DFT results

DD-PBE0 on HSE06 geometries predicts that a pair made of a carbon atom occupying an oxygen lattice site and a strontium atom occupying a hafnium lattice site in monoclinic HfO₂ (charge -1, spin 1/2, on the O site with 3 Hf at a mean 2.08 Å, about C1 symmetry, nucleus: O with 1 C at 1.47 Å and 3 Hf at 2.19 to 2.24 Å, 1.47 Å from the atom with the most spin) has a ¹⁷O Fermi contact term of -9.16 MHz, an anisotropic ¹⁷O hyperfine coupling constant b (A∥ = a + 2b) of -11.2 MHz, an electric quadrupole interaction constant eQV_zz/h of O-17 of -7.05 MHz and a Voronoi spin population of the atom of 0.068 electrons.
r2SCAN on HSE06 geometries predicts that N on O's site next to Na on Mg's site in MgO in Fm-3m (charge +1, spin 1/2, about Cs symmetry, nucleus: O with 6 Mg at 2.09 to 2.15 Å, 2.71 Å from the atom with the most spin, mean of 2 alike) (remark: this charge is never the stable one; in a test radical the isotropic part was over 25% off the all-electron value) has a ¹⁷O Fermi contact term of -5.81 MHz and an anisotropic ¹⁷O hyperfine coupling constant b (A∥ = a + 2b) of -5.33 MHz.
PBEsol on HSE06 geometries gives a pair made of an yttrium atom occupying a zirconium lattice site and the hydrogen interstitial in baddeleyite (ZrO₂) (charge +1, spin 1/2, about C1 symmetry, nucleus: O with 2 Zr at 2.08 to 2.13 Å, 1 O at 2.31 Å and 1 Y at 2.47 Å, with the most spin) (remark: a lower, rearranged state exists) a ¹⁷O Fermi contact term of -33.2 MHz, an anisotropic ¹⁷O hyperfine coupling constant b (A∥ = a + 2b) of -62.9 MHz, an electric quadrupole interaction constant eQV_zz/h of O-17 of -6.92 MHz and a Voronoi spin population of the atom of 0.421 electrons.
HSE06 gives a pair made of a carbon atom occupying an aluminum lattice site and a zirconium atom occupying an aluminum lattice site in alpha-Al₂O₃ (charge -1, spin 1/2, about C1 symmetry, nucleus: O with 3 Al at 1.78 to 1.92 Å and 1 Zr at 2.82 Å, 2.7 Å from the atom with the most spin) (remark: this charge is never the stable one) a ¹⁷O Fermi contact term of -3.96 MHz, an anisotropic ¹⁷O hyperfine coupling constant b (A∥ = a + 2b) of -1.58 MHz, an electric quadrupole interaction constant eQV_zz/h of O-17 of 2.55 MHz, an asymmetry of the EFG tensor of 0.60, a Voronoi spin population of the atom of 0.008 electrons and a Ns↑ − Ns↓ in the atom's PAW sphere of 0.001 electrons.
PBEsol on HSE06 geometries predicts that Cd on Ge's site in rutile GeO2 in P42/mnm (charge 0, spin 1, about D2h symmetry, nucleus: O with 3 Ge at 1.87 to 1.91 Å, 4.44 Å from the atom with the most spin, mean of 8 alike) (remark: not a gapped ground state in this method) has a ¹⁷O Fermi contact term of -1.05 MHz, an anisotropic ¹⁷O hyperfine coupling constant b (A∥ = a + 2b) of -2.35 MHz, an electric quadrupole interaction constant eQV_zz/h of O-17 of 7.46 MHz and a Voronoi spin population of the atom of 0.028 electrons.
DD-PBE0 on HSE06 geometries predicts that a pair made of a lithium atom occupying a gallium lattice site and a sulfur atom occupying an oxygen lattice site in monoclinic Ga₂O₃ (charge +1, spin 1/2, on the Ga site with 4 O at a mean 1.84 Å and the O site with 3 Ga at a mean 1.91 Å, about C1 symmetry, nucleus: O with 1 Li at 1.79 Å and 2 Ga at 1.79 to 1.84 Å, 2.78 Å from the atom with the most spin) (remark: this charge is never the stable one) has a ¹⁷O Fermi contact term of -8.62 MHz, an anisotropic ¹⁷O hyperfine coupling constant b (A∥ = a + 2b) of -5.12 MHz, an electric quadrupole interaction constant eQV_zz/h of O-17 of -5.75 MHz and a Voronoi spin population of the atom of 0.030 electrons.
r2SCAN on HSE06 geometries predicts that a pair made of a tungsten atom occupying a hafnium lattice site and the oxygen vacancy in ordered Hf₀.₅Zr₀.₅O₂ in #7 (polar orthorhombic phase, Hf and Zr in alternate (001) planes, charge +1, spin 1/2, on the O site with 2 Hf and 2 Zr at a mean 2.19 Å, about C1 symmetry, nucleus: O with 1 W at 2.03 Å, 1 Zr at 2.11 Å and 1 Hf at 2.12 Å, 2.03 Å from the atom with the most spin) (remark: in a test radical the isotropic part was over 25% off the all-electron value) has a ¹⁷O Fermi contact term of 2.12 MHz and an anisotropic ¹⁷O hyperfine coupling constant b (A∥ = a + 2b) of -3.10 MHz.
HSE06 predicts that a pair made of a fluorine atom occupying an oxygen lattice site and a zinc atom occupying an indium lattice site in bixbyite In₂O₃ (charge +1, spin 1/2, on the In site with 6 O at a mean 2.19 Å, about C1 symmetry, nucleus: O with 1 Zn at 2.05 Å and 3 In at 2.24 to 2.39 Å, 2.57 Å from the atom with the most spin) has a ¹⁷O Fermi contact term of -45.5 MHz, an anisotropic ¹⁷O hyperfine coupling constant b (A∥ = a + 2b) of -66.4 MHz, an electric quadrupole interaction constant eQV_zz/h of O-17 of -7.67 MHz, an asymmetry of the EFG tensor of 0.15, a Voronoi spin population of the atom of 0.419 electrons and a Ns↑ − Ns↓ in the atom's PAW sphere of 0.009 electrons.
DD-PBE0 on HSE06 geometries gives an oxygen–yttrium divacancy in bixbyite Y₂O₃ (charge -2, spin 1/2, on the Y site with 6 O at a mean 2.28 Å, about C1 symmetry, nucleus: O with 4 Y at 2.23 to 2.38 Å, 2.25 Å from the atom with the most spin) a ¹⁷O Fermi contact term of -8.90 MHz, an anisotropic ¹⁷O hyperfine coupling constant b (A∥ = a + 2b) of -1.40 MHz and a Voronoi spin population of the atom of 0.011 electrons.
PBEsol on HSE06 geometries gives a germanium atom occupying a lanthanum lattice site in hexagonal La₂O₃ in #164 (charge -2, spin 1/2, about C1 symmetry, nucleus: O with 1 Ge at 1.98 Å and 5 La at 2.61 to 2.97 Å, 1.98 Å from the atom with the most spin) (remark: this charge is never the stable one) a ¹⁷O Fermi contact term of -1.42 MHz, an anisotropic ¹⁷O hyperfine coupling constant b (A∥ = a + 2b) of -6.50 MHz, an electric quadrupole interaction constant eQV_zz/h of O-17 of -3.04 MHz and a Voronoi spin population of the atom of 0.056 electrons.
DD-PBE0 on HSE06 geometries gives Ir on Si's site in α-quartz SiO2 in P3221 (charge -1, spin 1, about C2 symmetry, nucleus: O with 2 Si at 1.60 to 1.62 Å, 4.34 Å from the atom with the most spin, mean of 2 alike) a ¹⁷O Fermi contact term of -1.00 MHz, an anisotropic ¹⁷O hyperfine coupling constant b (A∥ = a + 2b) of -0.31 MHz, an electric quadrupole interaction constant eQV_zz/h of O-17 of -5.06 MHz and a Voronoi spin population of the atom of 0.003 electrons.
PBEsol on HSE06 geometries predicts that a pair made of a silicon antisite on the hafnium site and the oxygen vacancy in HfSiO₄ in #141 (charge -1, spin 1/2, about C1 symmetry, nucleus: O with 1 Si at 1.60 Å and 1 Hf at 2.06 Å, 2.42 Å from the atom with the most spin) has a ¹⁷O Fermi contact term of -29.0 MHz, an anisotropic ¹⁷O hyperfine coupling constant b (A∥ = a + 2b) of -4.53 MHz, an electric quadrupole interaction constant eQV_zz/h of O-17 of -3.00 MHz and a Voronoi spin population of the atom of 0.039 electrons.